First-principles data

crystal  space group  system  expt.  functional  remark  result
VTaCuO₆  P1  -  -  DFT (PBEsol)  not the ground state  largest atomic spin magnetic moment 0.569 Bohr magnetons
AuW₃  Pm3̄n  +1.6% strain applied along the [111] axis  -  r²SCAN+SOC  doubtful  density of electronic states g(E) within roughly 0.2 eV on either side of the Fermi level 0.646 states/eV per atom
Fe5BPb2  I4/mcm  -  -  PET-OMat-S (machine-learned potential)  without LO-TO splitting  maximum zone-center phonon frequency (no LO-TO splitting) 506 cm-1
Pb₄Cd₃S₃Se₄  R3m  -  -  MACE-MPA-0 (machine-learned potential)  -  cell volume per atom 26 Å^3/atom
Sn₈GePb₇  P4̄  pressurized to 0.5 GPa  -  AM05  -  density of electronic states g(E) within roughly 0.4 eV on either side of the Fermi level 0.184 states/eV per atom
NiSc₂Ca  P4/mmm  -  -  BEEF-vdW  -  density of electronic states g(E) within roughly 0.2 eV on either side of the Fermi level 1.190 states/eV per atom; mean magnitude of the group velocity on the Fermi surface 2.800 10⁵ m/s
CuPt₈  I4/mmm  -  -  DFT (r2SCAN)  -  computed band-gap energy 0.0 eV
SnO₂  Fd3̄m  -  SnO2 (cassiterite, P42/mnm): formation enthalpy = -581 kJ/mol (298 K)  rSCAN  -  ΔHf -1.6 eV/atom